DFT results

| Compound | Space group | Case | Functional | Remark | ¹⁷O A-tensor eigenvalue of smallest magnitude [MHz] | Oxygen-17 hyperfine interaction tensor eigenvalue with the middle absolute value [MHz] | ¹⁷O HFC principal value Aii (greatest in magnitude) [MHz] | A_iso^core(¹⁷O) [MHz] |
|---|---|---|---|---|---|---|---|---|
| HfZrO4 | Pc | Mn-on-Hf substitution, polar orthorhombic phase, Hf and Zr in alternate (001) planes, charge +1, spin 2, about C1 symmetry, nucleus: O with 2 Hf at 2.01 to 2.23 Å and 1 Zr at 2.16 Å, 4.01 Å from the atom with the most spin | DFT-HSE06 | a state with opposed spins is lower; the ground state is unsure | -0.10 | -0.16 | -6.83 | 1.76 |
| monoclinic HfO2 | P21/c | Mg on Hf's site next to interstitial Li, charge 0, spin 1/2, about C1 symmetry, nucleus: O with 1 Li at 2.18 Å, 2 Hf at 2.18 to 2.25 Å and 1 Mg at 2.26 Å, with the most spin | DFT-HSE06 | this charge is never the stable one | 80.0 | 80.3 | -290 | 105 |
| monoclinic ZrO2 | - | Sr-vacancy pair (Sr_Zr–V_O), charge -1, spin 1/2, on the O site with 3 Zr at a mean 2.09 Å, about C1 symmetry, nucleus: O with 4 Zr at 2.17 to 2.30 Å, 2.18 Å from the atom with the most spin | DFT-HSE06 | - | -21.0 | -21.1 | -27.4 | 1.27 |
| alpha-Al2O3 | R-3c | Ca on Al's site next to a vacancy of O, charge +2, spin 1/2, about C1 symmetry, nucleus: O with 4 Al at 1.86 to 2.00 Å, 2.61 Å from the atom with the most spin | DFT-HSE06 | - | 2.92 | 2.96 | -12.5 | 3.94 |
| α-quartz SiO2 | P3221 | Ga-Cu pair (Ga_Si–Cu_i), charge -1, spin 1/2, about C1 symmetry, nucleus: O with 1 Si at 1.60 Å, 1 Ga at 1.85 Å and 1 Cu at 1.96 Å, 1.96 Å from the atom with the most spin | DFT-HSE06 | this charge is never the stable one | -38.2 | -38.6 | -49.7 | 1.95 |
| InGaZnO4 | P2/m | W-on-In substitution, Ga and Zn ordered in rows, charge +2, spin 1/2, on the In site with 6 O at a mean 2.19 Å, about Ci symmetry, nucleus: O with 1 Ga at 2.03 Å, 1 W at 2.04 Å and 2 In at 2.29 to 2.30 Å, 2.04 Å from the atom with the most spin, mean of 2 alike | DFT-HSE06 | sensitive to the k-mesh | 2.31 | 2.82 | -9.52 | 0.90 |
| β-Ga2O3 | C2/m | Sn on Ga's site next to a vacancy of Ga, charge -1, spin 1/2, on the Ga site with 4 O at a mean 1.84 Å and the Ga site with 4 O at a mean 1.84 Å, about Cs symmetry, nucleus: O with 2 Ga at 1.98 to 1.99 Å, with the most spin | DFT-HSE06 | this charge is never the stable one | 88.4 | 90.8 | -317 | 116 |
| ZnO | - | Al-Cu pair (Al_Zn–Cu_Zn), charge +1, spin 1/2, about Cs symmetry, nucleus: O with 1 Cu at 1.92 Å and 3 Zn at 1.99 Å, 1.92 Å from the atom with the most spin | DFT-HSE06 | - | -20.9 | -21.0 | -66.7 | 12.0 |
| tetragonal SrTiO3 | - | Al-H pair (Al_Ti–H_i), charge +1, spin 1/2, about C1 symmetry, nucleus: O with 2 Ti at 1.94 to 1.99 Å and 3 Sr at 2.63 to 2.85 Å, 5.25 Å from the atom with the most spin | DFT-HSE06 | some of the distortion may be the host's own | -0.19 | -0.22 | -11.6 | 3.23 |
| quartz-type GeO2 | - | Hf-N pair (Hf_Ge–N_O), charge +1, spin 1, about C1 symmetry, nucleus: O with 1 Ge at 1.74 Å and 1 Hf at 1.92 Å, 2.76 Å from the atom with the most spin | DFT-HSE06 | - | -2.71 | -3.03 | -12.7 | 2.69 |
| HfSiO4 | I41/amd | Si-H pair (Si_Hf–H_i), charge 0, spin 1/2, about C1 symmetry, nucleus: O with 2 Si at 1.66 to 1.68 Å and 1 Hf at 2.31 Å, 1.68 Å from the atom with the most spin | DFT-HSE06 | this charge is never the stable one | -43.0 | -43.6 | -64.7 | 4.73 |
| cubic Y2O3 | - | Si-on-Y substitution, charge 0, spin 1/2, on the Y site with 6 O at a mean 2.28 Å, about C1 symmetry, nucleus: O with 4 Y at 2.25 to 2.30 Å, 4.2 Å from the atom with the most spin | DFT-HSE06 | this charge is never the stable one | -6.37 | -6.45 | -11.9 | 1.15 |
| zircon (ZrSiO4) | - | F-P pair (F_O–P_Si), charge -1, spin 1/2, about C1 symmetry, nucleus: O with 1 Si at 1.62 Å and 2 Zr at 2.12 to 2.33 Å, 2.33 Å from the atom with the most spin | DFT-HSE06 | this charge is never the stable one | -6.68 | -6.71 | -9.45 | 0.27 |
| hexagonal La2O3 | P-3m1 | Cu on La's site, charge +1, spin 1/2, about C1 symmetry, nucleus: O with 5 La at 2.68 to 2.81 Å and 2 O at 2.92 to 2.98 Å, with the most spin | DFT-HSE06 | a lower, rearranged state exists | 87.2 | 87.9 | -295 | 110 |
| MgO | - | B-Li pair (B_Mg–Li_Mg), charge -1, spin 1/2, about Cs symmetry, nucleus: O with 5 Mg at 1.96 to 2.05 Å, 2.8 Å from the atom with the most spin, mean of 2 alike | DFT-HSE06 | - | -36.2 | -36.2 | -48.7 | 2.54 |